When a neutral Al-on-Ni antisite in Ni3Al (P63/mmc) (24-atom cell) is calculated with PBEsol (remark: doubtful), the net spin magnetisation per cell is 0.000 μ_B. When S substituting for O in NiO (R-3m) (1 in 14) is calculated with BEEF-vdW, the net spin magnetisation per cell is 0.000 μ_B and the maximum atom-resolved spin moment is 1.342 μ_B. When Se substituting for Sb in K2AgSb (Cmcm) (12.5% Se) is calculated with PBEsol (remark: doubtful), the net spin magnetisation per cell is 0.245 μ_B and the maximum atom-resolved spin moment is 0.007 μ_B. When Si substituting for O (site 1 of 3) in Ta2O5 (Pmmn) (10% Si) is calculated with LDA (remark: doubtful), the net spin magnetisation per cell is 0.041 μ_B. We ran TASK on a S atom occupying a Cl lattice site (12-fold site) in Ba2SrCl6 (P-62m, hexagonal) (8.33% S) and found that its net spin magnetisation per cell is 1 μ_B and its maximum atom-resolved spin moment is 0.468 μ_B. We ran HSE12 on a neutral Cd vacancy (site 4 of 5) in Cd5ZnS4Se2 (Cm) (24-atom cell) (remark: doubtful) and found that its net spin magnetisation per cell is 2 μ_B. When a Mn atom occupying a Zn lattice site (site 1 of 2) in Mg2CdZn2O5 (Imm2, orthorhombic) (1 in 10) is calculated with PBEsol, the net spin magnetisation per cell is 4.905 μ_B and the maximum atom-resolved spin moment is 3.860 μ_B. When a Ni atom occupying a Li lattice site in a sheet of LiH2N (8.33% Ni) is calculated with PBEsol, the net spin magnetisation per cell is 1 μ_B and the maximum atom-resolved spin moment is 0.743 μ_B. When a neutral In vacancy (site 4 of 4) in In7NP6 (Imm2, orthorhombic) (28-atom cell) is calculated with SCAN+rVV10 (remark: doubtful: the moment doesn't fit the electron count, so bands are partly filled on this k-mesh), the net spin magnetisation per cell is 1.111 μ_B and the maximum atom-resolved spin moment is 0.445 μ_B. When a Ni atom occupying a Zn lattice site in ilmenite-type zinc metagermanate (1 in 8) is calculated with PBEsol, the net spin magnetisation per cell is 2 μ_B and the maximum atom-resolved spin moment is 1.572 μ_B. When a Bi atom occupying a Ni lattice site in wolframite-type nickel molybdate (1 in 4) is calculated with HLE17 (remark: not the ground state), the net spin magnetisation per cell is 4.999 μ_B and the maximum atom-resolved spin moment is 1.552 μ_B. When a Zn atom occupying a Ga lattice site (site 4 of 4) in Ga4Al2P3Sb3 (P3m1, trigonal) (1 in 12) is calculated with PBEsol (remark: doubtful), the net spin magnetisation per cell is 0.165 μ_B and the maximum atom-resolved spin moment is 0.019 μ_B.